Simulation summary

According to MACE-MPA-0 (machine-learned potential), a neutral Cl vacancy in Na₃MoCl₆ in P3̄1c (40-atom supercell, referenced to the pure elements) has an E_f of 3.06 eV.
At the PBEsol level, a neutral Ga vacancy (site 3 of 8) in Ga₈PAs₆Sb in Pm (32-atom supercell, referenced to the pure elements) (remark: doubtful) shows an E_f of 2.87 eV.
At the r²SCAN+rVV10 level, a neutral Cu vacancy (14-fold site) in YCu₆Ge₂ in P4/mmm (36-atom supercell, referenced to the pure elements) shows an E_f of 0.94 eV.
At the vdW-DF-cx level, a neutral C vacancy (site 4 of 8) in TiSi7C8 in Cm (32-atom cell, from the pure elements) (remark: doubtful: it includes the strain energy of another functional's geometry) shows an E_f of 3.71 eV.
At the PBEsol level, a neutral F interstitial in Rb2P3 in Fmmm (30-atom cell, P-rich) shows an E_f of -3.05 eV.
At the PET-OMAD-S (machine-learned potential) level, a neutral Ba vacancy in Ba₂Se₃ in Cmc2₁ (Se-rich limit, 30-atom supercell) shows an E_f of 0.45 eV.
According to HSE06, neutral interstitial Mg in Ba₂Mg₃Al in R3̄m (24-atom supercell, referenced to the pure elements) (remark: doubtful: it includes the strain energy of another functional's geometry) has an E_f of 0.49 eV.
According to PBEsol, a neutral Ga antisite on the In site (next to 1 In and 3 S) in InGaSTe in Pm (32-atom supercell, referenced to the pure elements) has an E_f of -0.05 eV.
At the r2SCAN level, a neutral Br-on-I antisite in Ag4Br3I in I-42m (32-atom cell, from the pure elements) shows an E_f of -0.17 eV.
At the PBEsol level, a neutral Rh vacancy in CaRh3O4 in Pm-3n (32-atom cell, from the pure elements) shows an E_f of 1.00 eV.
At the PET-OMAD-S (machine-learned potential) level, a neutral W vacancy (site 1 of 3) in Nb₃W₃Mo in Cm (28-atom supercell, referenced to the pure elements) shows an E_f of 3.68 eV.
At the SevenNet-l3i5 (machine-learned potential) level, a neutral Ga vacancy in Zr₄GaN₃ in P6₃/mmc (48-atom supercell, referenced to the pure elements) shows an E_f of 1.99 eV.